DFT results

HSEsol predicts that a (100)-oriented surface of ClEuF (P4/nmm) (10.1 Å film) has a magnetic moment of 2.3 μB per atom.
r2SCAN meta-GGA gives a (112̄0)-oriented surface of CrFrSe₂ (R3m) (7.7 Å film) a magnetic moment of 0.8 μB per atom.
DFT (PBEsol) predicts that the (110) surface of NbV4Mn5 (P4/mmm) (6.1 Å film) (remark: doubtful) has a magnetic moment of 0.3 μB per atom.
HSEsol predicts that AsMnS₄ (C2/m) has a magnetic moment of 0.4 μB per atom.
r2SCAN+D3(BJ) gives a (101̄0)-oriented surface of AlCu₃Nb₂ (P6₃/mmc) (8.5 Å film) a magnetic moment of 0.1 μB per atom.
DFT (PBEsol) predicts that a (100)-oriented surface of BiO₂Pr₂ (I4/mmm) (5.9 Å film) has a magnetic moment of 0.8 μB per atom.
DFT (PBEsol) gives MnBe5Te6 (Cm) a magnetic moment of 0.4 μB per atom.
r2SCAN+SOC predicts that the (110) surface of WFe2Al (P4/mmm) (4.0 Å film) has a magnetic moment of 1.1 μB per atom.
HSEsol gives a slab cut parallel to the (001) plane of Ir₂Rh (about 11 Å thick, with Co for the outermost Rh) a magnetic moment of 0.4 μB per atom.
DFT (PBEsol) gives VFe2NiPt2 (I4mm) a magnetic moment of 1.0 μB per atom.
HSE06 hybrid DFT gives a (001)-oriented surface of Co₅Mn₆Pt (Immm) (12.1 Å film) (remark: doubtful: the cells may be in different spin or electronic states, so their differences needn't come from the stated change) a magnetic moment of 2.6 μB per atom.
DFT-LDA gives the (001) surface of Ti6CrGa5 (Immm) (6.0 Å film) (remark: doubtful) a magnetic moment of 0.0 μB per atom.
HSE06 hybrid DFT predicts that the (110) surface of Co4Pt5Zn (P4/mmm) (3.8 Å film) (remark: doubtful: the cells may be in different spin or electronic states, so their differences needn't come from the stated change) has a magnetic moment of 1.1 μB per atom.
r2SCAN meta-GGA predicts that a (112̄0)-oriented surface of Fe₄Ni₃Pt (R3m) (5.1 Å film) (remark: doubtful: the cells may differ in a second way, such as a distortion that only some of them made, so their differences needn't come from the stated change) has a magnetic moment of 1.9 μB per atom.
HISS predicts that an ultrathin sheet of MoS₁₀Sn₄ (C2/m) (2 layers) has a magnetic moment of 0.1 μB per atom.
r2SCAN meta-GGA gives the (10-10) surface of RuCoCu (P-3m1) (8.9 Å film) a magnetic moment of 0.8 μB per atom.
DFT (PBEsol) gives Ge₃Mn₂PdSc₃ (Amm2) (remark: not the ground state) a magnetic moment of 0.5 μB per atom.
r2SCAN meta-GGA predicts that a (112̄0)-oriented surface of SV (P6̄m2) (7.8 Å film) (remark: doubtful) has a magnetic moment of 0.3 μB per atom.
MS-B86bl predicts that a slab cut parallel to the (001) plane of SnTiZr (about 8 Å thick (on the ordered crystal's own axes), with Ga for the outermost Sn) has a magnetic moment of 0.3 μB per atom.
AM05 predicts that a (110)-oriented surface of CoCuNiTi (P4mm) (8.4 Å film) has a magnetic moment of 0.1 μB per atom.
HSE06 hybrid DFT predicts that a (110)-oriented surface of Fe₂MnNi₂Pd (P4mm) (7.4 Å film) has a magnetic moment of 2.1 μB per atom.
HSE06 hybrid DFT gives CrPS₃Te (C2/m) a magnetic moment of 0.5 μB per atom.
SOGGA predicts that Ba₂MnO₆U (Fm3̄m) has a magnetic moment of 0.5 μB per atom.
r2SCAN meta-GGA gives As₂F₁₂Mn (P1̄) a magnetic moment of 0.3 μB per atom.